First-principles data

Calculations on a Si-centred dangling bond with mixed Si₂Ge back-bonding in HfO2/SiO2/Si0.75Ge0.25(001) strained to Si (0.4 Å into the Si0.75Ge0.25 from interface 1, the upper (001) face of Si0.75Ge0.25 against SiO2, total charge +1, reaction: Si-H + H on an anion → bare Si + H2) with HISS (remark: one path at one site in one model; the same calculation in HSE06 missed its lab check) yield an E(TS) − E(neutral DB) − E(H2, gas) − E(hole at Si0.75Ge0.25 VBM) of 0.85 eV and a relative energy of the final state (zero = isolated neutral dangling bond + H2 gas + hole at E_V of Si0.75Ge0.25) of -0.02 eV.